compound  symmetry  method  result
Pd2CoSn4  C2/m  optPBE-vdW  electronic density of states near the Fermi level (within about 0.2 eV) 0.508 states/eV per atom
C18H10Se2  P2_1/c, No. 14  r2SCAN+D4  directionally averaged hole effective mass (harmonic mean) 1.220 m_e